r²SCAN predicts that the 13 O atoms (those within 4 Å of the defect) at an O vacancy (charge +2; the missing O was bonded to 3 In; nearest metals In at 2.1 Å, In at 2.2 Å, In at 2.2 Å, Zn at 3.0 Å and In at 3.2 Å) in InGaZnO4 in the amorphous state (remark: not checked against measurements; a learned potential made the glass; without the cell's charged background, about 0.2 eV higher per unit of positive charge) has a mean O 1s binding energy shift in the initial-state approximation, relative to the same atoms without the defect of 0.06 eV.

PBEsol ΔSCF on r2SCAN+rVV10 geometries predicts that a surface Ru atom (bonded to 9 Ru, and to F of the adsorbate; level with the adsorbate-free surface's top heavy atom; one of 4 alike) beside intact adsorbed WF6 on bare Ru(0001) slab (θ = 0.99 nm⁻²) (remark: its lab check passed, but had no case like this) has a Ru 3d5/2 core-level binding energy relative to EF (calibrated against one experimental peak) of 279.81 eV and a Ru 3d5/2 relative binding energy (substrate line set to zero) of -0.18 eV.

r2SCAN+rVV10 gives a free-standing (001) film of 6 cation layers cut from polar orthorhombic (Pca21) HfO2 (polar axis c, with 1 H2O taken up on each face and 1 × (H⁺ taken off on the positive face and H⁺ added on the negative face) per 26 Å² cell) (remark: not checked against measurements) an average Bader charge on the cations of cation plane 1, counting from the surface with positive polarization charge of 2.62 e, an average Bader charge on the cations of cation plane 2, counting from the surface with positive polarization charge of 2.66 e, an average Bader charge on the cations of cation plane 3, counting from the surface with positive polarization charge of 2.66 e, an average Bader charge on the cations of cation plane 4, counting from the surface with positive polarization charge of 2.66 e, an average Bader charge on the cations of cation plane 5, counting from the surface with positive polarization charge of 2.66 e and an average Bader charge on the cations of cation plane 6, counting from the surface with positive polarization charge of 2.66 e.

transition-state theory on rev-vdW-DF2//r2SCAN+rVV10 gives the etch step *AlF + *NH + HCl(g) → *AlF-Cl + *NH-H (HCl splitting its H-Cl bond over AlF and NH) on AlN(10-10) surface passivated with one fluorine atom on every top-layer aluminum and one hydrogen atom on every top-layer nitrogen (periodic slab with a lateral area of 0.93 nm²) (remark: not checked against measurements) a log10(r/s⁻¹) for barrier crossing per vacant site from the gas at 1 Torr and 25 °C of -28.8, a log10(r/s⁻¹) for barrier crossing per vacant site from the gas at 1 Torr and 250 °C of -15.6, a log10(r/s⁻¹) for barrier crossing per vacant site from the gas at 1 Torr and 600 °C of -8.5, a log10 of the elementary-step rate constant in s⁻¹ from the adsorbed state at T = 25 °C of -25.2, a log10 of the elementary-step rate constant in s⁻¹ from the adsorbed state at T = 250 °C of -9.7 and a log10 of the elementary-step rate constant in s⁻¹ from the adsorbed state at T = 600 °C of -1.5.